First-principles data

According to DFT-PBEsol, orthorhombic Hg2Zn6S6TeSe (Imm2) has a hole mass (harmonic mean over directions) of 0.229 m_e and an energy of mixing from Zn3HgS3Se and Zn3HgS3Te in the Amm2 structure of 1.707 meV/atom.
According to DFT-r2SCAN, the (001) face of monoclinic Pd-Cu-Ga compound Pd6CuGa5 (P2/m) (18.4 Å thick film) has a surface energy of 1.0 J/m².